Calculated properties

Q: What does TM give for orthorhombic Cs$_{2}$Fe$_{4}$Sb$_{3}$P in Amm2 (remark: doubtful: it includes the strain energy of another functional's geometry)?
A: The ΔH$_{mix}$ relative to CsFe$_{2}$P$_{2}$ (I4/mmm) and CsFe$_{2}$Sb$_{2}$ (I4/mmm) is 77.11 meV/atom.